DFT results

a free-standing (101) film of 5 cation layers cut from tetragonal (P42/nmc) HfO2 (indexed on a 3.6 × 3.6 × 5.2 Å cell, with 4 × (O replaced by NH) on each face per 45 Å² cell) was studied in r²SCAN+rVV10 (remark: not checked against measurements; it may have no barrier to the lower form; only metastable), where its energy relative to the most stable structure found for this film equals 29 meV per cation.